Calculations on the recoil ejection of SiF from the surface of F/SiO₂(101) (α-cristobalite, F coverage 4.9 nm⁻²) (kick 25° from the outward normal at a random open azimuth to the group SiF as a whole, which has 3 Si-O bonds to the surface and whose Si lies 1.45 Å below the highest atom, 1.63 nm² cell at 0 K) with PBEsol on r2SCAN geometries (remark: not checked against measurements) yield an energy required to fully detach neutral SiF without re-optimisation of either fragment of 16.26 eV.